Q: What does optB88-vdW//rev-vdW-DF2 give for N₂H₄* dissociation to 2 NH₂* on the Ir(111) surface covered with 7.8 CO per nm² (1.03 nm² cell) (remark: not checked against measurements; the layer rearranges into a higher form than its reference, and a lower one may exist)?
A: The reaction energy for separately adsorbed reactants and products is -0.78 eV.

Q: What does r2SCAN+rVV10//rev-vdW-DF2 give for the reaction CH₃C(O)O* + O* → CH₂C(O)O* + OH* on the Rh(100) surface (remark: not checked against measurements)?
A: The reaction energy for separately adsorbed reactants and products is -0.19 eV.